Computed values

ωB97M-V/C-PCM//B3LYP-D4 with no outer waters run on aqueous F⁻ association ([CeF4(H2O)4] + F⁻ = [CeF5(H2O)2]⁻ + 2 H2O) (remark: the same calculation in ωB97M-V/SMD missed its lab check) finished: log K for binding at 25 °C = 18.3
ωB97M-V/SMD//B3LYP-D4 with no outer waters run on complexation reaction [MoCl5(H2O)] + Cl⁻ ⇌ [MoCl6]⁻ + H2O in aqueous solution (remark: this method missed its lab check; the method's mean absolute error on like measurements is 8.1 log units) finished: log K for binding at 25 °C = 10.4, ΔG°_rxn(25 °C) = -59.6 kJ/mol
ωB97M-V/SMD//B3LYP-D4 with no outer waters run on complex formation in water according to [Zn(H2O)6]²⁺ + C6H5O7³⁻ = [Zn(C6H5O7)(H2O)3]⁻ + 3 H2O, ligand, in any protonation state: citrate (remark: this method missed its lab check; the method's mean absolute error on like measurements is 8.1 log units) finished: log K for binding at 25 °C = 19.4, ΔG°_rxn(25 °C) = -111.0 kJ/mol
ωB97M-V/SMD//B3LYP-D4 with no outer waters run on displacement of 2 H2O from [Ni(H2O)6]²⁺(aq) by C2H6O7P2²⁻(aq) to form [Ni(C2H6O7P2)(H2O)4](aq), ligand, in any protonation state: 1-hydroxyethane-1,1-diphosphonate (remark: this method missed its lab check; the method's mean absolute error on like measurements is 8.1 log units) finished: log K for binding at 25 °C = 15.6, ΔG°_rxn(25 °C) = -88.8 kJ/mol
ωB97M-V/C-PCM//B3LYP-D4 with no outer waters run on the aqueous equilibrium [Zn(H2O)6]²⁺ + SO3²⁻ ⇌ [Zn(SO3)(H2O)5] + H2O, ligand, in any protonation state: sulfite (remark: the same calculation in ωB97M-V/SMD missed its lab check) finished: log K for binding at 25 °C = 21.7
ωB97M-V/SMD//B3LYP-D4 with no outer waters run on CO3²⁻ coordination to aqueous [Cu(H2O)4]⁺ forming [Cu(CO3)(H2O)2]⁻ with loss of 2 H2O, ligand, in any protonation state: carbonate (remark: this method missed its lab check; the method's mean absolute error on like measurements is 8.1 log units) finished: log K for binding at 25 °C = 12.4, ΔG°_rxn(25 °C) = -70.8 kJ/mol
ωB97M-V/SMD//B3LYP-D4 with no outer waters run on [Sn(H2O)5]²⁺ + C5H7O2⁻ = [Sn(C5H7O2)(H2O)2]⁺ + 3 H2O (aqueous), ligand, in any protonation state: acetylacetonate (remark: this method missed its lab check; the method's mean absolute error on like measurements is 8.1 log units) finished: log K for binding at 25 °C = 21.1, ΔG°_rxn(25 °C) = -120.2 kJ/mol
PBE0-D3(BJ)/SMD//B3LYP-D4 with no outer waters run on the aqueous equilibrium [Zn(H2O)6]²⁺ + C3H3N2⁻ ⇌ [Zn(C3H4N2)(OH)(H2O)3]⁺ + 2 H2O, ligand, in any protonation state: pyrazole (remark: the same calculation in ωB97M-V/SMD missed its lab check; the method's mean absolute error on like measurements is 8.8 log units) finished: log K for binding at 25 °C = 14.8
ωB97M-V/SMD//B3LYP-D4 with 12 explicit outer waters run on reaction of [Cu(H2O)4]⁺ with I⁻ in water to give dissolved [CuI(H2O)3] and H2O (remark: this method missed its lab check; the method's mean absolute error on like measurements is 1.8 log units) finished: log K for binding at 25 °C = 5.2, ΔG°_rxn(25 °C) = -29.7 kJ/mol
DLPNO-CCSD(T)/CBS//B3LYP-D4 plus ωB97M-V/SMD solvation with no outer waters run on the aqueous equilibrium [PbF2(H2O)] + F⁻ ⇌ [PbF3]⁻ + H2O (remark: the same calculation in ωB97M-V/SMD missed its lab check; the method's mean absolute error on like measurements is 9.5 log units) finished: log K for binding at 25 °C = 12.4
ωB97M-V/C-PCM//B3LYP-D4 with no outer waters run on reaction of [Au(H2O)2]⁺ with Cl⁻ in water to give dissolved [AuCl(H2O)] and H2O (remark: the same calculation in ωB97M-V/SMD missed its lab check) finished: log K for binding at 25 °C = 17.2
r2SCAN-D4/SMD//B3LYP-D4 with 12 explicit outer waters run on substitution of CH5N for H2O in aqueous [Co(H2O)6]²⁺ to form [Co(CH5N)(H2O)5]²⁺, ligand, in any protonation state: methylamine (remark: the same calculation in ωB97M-V/SMD missed its lab check; the method's mean absolute error on like measurements is 1.9 log units) finished: log K for binding at 25 °C = 3.9
ωB97M-V/C-PCM//B3LYP-D4 with no outer waters run on the aqueous equilibrium [Co(NH3)3(H2O)3]³⁺ + NH3 ⇌ [Co(NH3)4(H2O)2]³⁺ + H2O (remark: the same calculation in ωB97M-V/SMD missed its lab check; a species may have a lower form) finished: log K for binding at 25 °C = 10.0
ωB97M-V/SMD//B3LYP-D4 with 12 explicit outer waters run on the aqueous equilibrium [Fe(NH2OH)2(H2O)4]³⁺ + NH2OH ⇌ [Fe(NH2OH)3(H2O)3]³⁺ + H2O, ligand, in any protonation state: hydroxylamine (remark: this method missed its lab check; the method's mean absolute error on like measurements is 1.8 log units) finished: log K for binding at 25 °C = 5.2, ΔG°_rxn(25 °C) = -29.6 kJ/mol
ωB97M-V/SMD//B3LYP-D4 with 12 explicit outer waters run on the aqueous equilibrium [Ga(H2O)6]³⁺ + C5H7O2⁻ ⇌ [Ga(C5H7O2)(H2O)4]²⁺ + 2 H2O, ligand, in any protonation state: acetylacetonate (remark: this method missed its lab check; the method's mean absolute error on like measurements is 1.8 log units) finished: log K for binding at 25 °C = 11.8, ΔG°_rxn(25 °C) = -67.5 kJ/mol
r2SCAN-D4/SMD//B3LYP-D4 with no outer waters run on displacement of 2 H2O from [Mn(H2O)6]²⁺(aq) by C2O4²⁻(aq) to form [Mn(C2O4)(H2O)4](aq), ligand, in any protonation state: oxalate (remark: the same calculation in ωB97M-V/SMD missed its lab check; the method's mean absolute error on like measurements is 8.8 log units) finished: log K for binding at 25 °C = 13.3
LC-ωPBE-D3(BJ)/SMD//B3LYP-D4 with no outer waters run on substitution of C3H4N2 for H2O in aqueous [Mn(H2O)6]²⁺ to form [Mn(C3H4N2)(H2O)5]²⁺, ligand, in any protonation state: pyrazole (remark: the same calculation in ωB97M-V/SMD missed its lab check; the method's mean absolute error on like measurements is 8.8 log units) finished: log K for binding at 25 °C = 2.2
PBE0-D3(BJ)/SMD//B3LYP-D4 with no outer waters run on the aqueous equilibrium [Ni(H2O)6]²⁺ + C7H5O2⁻ ⇌ [Ni(C7H5O2)(H2O)5]⁺ + H2O, ligand, in any protonation state: benzoate (remark: the same calculation in ωB97M-V/SMD missed its lab check; the method's mean absolute error on like measurements is 8.8 log units) finished: log K for binding at 25 °C = 8.5
PBE0-D3(BJ)/SMD//B3LYP-D4 with 12 explicit outer waters run on [In(H2O)6]³⁺(aq) + C2H3N(aq) ⇌ [In(C2H3N)(H2O)5]³⁺(aq) + H2O, ligand, in any protonation state: acetonitrile (remark: the same calculation in ωB97M-V/SMD missed its lab check; the method's mean absolute error on like measurements is 2.2 log units) finished: log K for binding at 25 °C = 0.0
PBE0-D3(BJ)/SMD//B3LYP-D4 with no outer waters run on ligand substitution [Ru(H2O)6]³⁺ + C3H6NO3⁻ → [Ru(C3H6NO3)(H2O)4]²⁺ + 2 H2O in water, ligand, in any protonation state: L-serinate (remark: the same calculation in ωB97M-V/SMD missed its lab check; the method's mean absolute error on like measurements is 8.8 log units) finished: log K for binding at 25 °C = 32.2
PBE0-D3(BJ)/SMD//B3LYP-D4 with 12 explicit outer waters run on [In(H2O)6]³⁺(aq) + C2H3N3(aq) ⇌ [In(C2H3N3)(H2O)5]³⁺(aq) + H2O, ligand, in any protonation state: 1,2,4-triazole (remark: the same calculation in ωB97M-V/SMD missed its lab check; the method's mean absolute error on like measurements is 2.2 log units; a structure keeps a stray imaginary mode) finished: log K for binding at 25 °C = 2.2
PBE0-D3(BJ)/SMD//B3LYP-D4 with 12 explicit outer waters run on ligand substitution [Ni(H2O)6]²⁺ + C4H2O4²⁻ ⇄ [Ni(C4H2O4)(H2O)5]⁰ + H2O in aqueous medium, ligand, in any protonation state: maleate (remark: the same calculation in ωB97M-V/SMD missed its lab check; the method's mean absolute error on like measurements is 2.2 log units) finished: log K for binding at 25 °C = 7.8
ωB97M-V/SMD//B3LYP-D4 with 12 explicit outer waters plus a DLPNO-CCSD(T) correction found without them run on ligand substitution [Y(H2O)8]³⁺ + C2H4NO2⁻ → [Y(C2H4NO2)(H2O)6]²⁺ + 2 H2O in water, ligand, in any protonation state: glycinate (remark: the same calculation in ωB97M-V/SMD missed its lab check; the method's mean absolute error on like measurements is 2.3 log units) finished: log K for binding at 25 °C = 6.3
LC-ωPBE-D3(BJ)/SMD//B3LYP-D4 with no outer waters run on reaction [Cu(H2O)4]⁺ + CH3S⁻ ⇌ [Cu(CH3S)(H2O)2] + 2 H2O in aqueous solution, ligand, in any protonation state: methanethiolate (remark: the same calculation in ωB97M-V/SMD missed its lab check; the method's mean absolute error on like measurements is 8.8 log units) finished: log K for binding at 25 °C = 22.7